Simulation summary

[PET-OMat-S (machine-learned potential)] HfCuScSe4 (#74), Co substitutional on Cu, on 1 of 4 sublattice sites: substitution energy = 1.01 eV
[HSE06] TaTi2ZrN4 (#10), Bi substitutional on Ta, on 1 of 4 sublattice sites: substitution energy = 6.85 eV
[BEEF-vdW] MgFeBi2O6 (R3), Li substituting for Mg, 1 in 4 (remark: doubtful: it includes the strain energy of another functional's geometry): substitution energy = 1.70 eV
[OFR2] MoTaS3Se (#160), Br substitutional on Se, on 1 of 4 sublattice sites (remark: doubtful: it includes the strain energy of another functional's geometry): substitution energy = 0.50 eV
[r2SCAN] Ga4Zn3Ba (#123), Ge substitutional on Ga, on 1 of 16 sublattice sites: substitution energy = 0.12 eV
[SevenNet-l3i5 (machine-learned potential)] Zr4ScN4 (#87), P substitutional on N, on 1 of 16 sublattice sites: substitution energy = 1.86 eV
[rev-vdW-DF2] Mo2WNbTe8 (#6), Sb substitutional on Te (site 7 of 8), on 1 of 32 sublattice sites (remark: doubtful: it includes the strain energy of another functional's geometry): substitution energy = 0.71 eV
[SCAN+rVV10] Ga2Te5 (I4/m), Rh substituting for Ga, 1 in 8 (remark: doubtful: it includes the strain energy of another functional's geometry): substitution energy = 1.15 eV